* bare Mo(110), surface Mo atom (bonded to 10 Mo, and to O of the adsorbate; 0.1 Å above the adsorbate-free surface's top heavy atom) beside intact adsorbed H2O, coverage 0.89 per nm²: r2SCAN+rVV10 (remark: at best metastable, as a reacted form is lower) smallest bond length d(Mo–Mo) 2.73 angstrom, upper end of the Mo–Mo bond-length range 3.16 angstrom, d(Mo–O_ads) 2.29 angstrom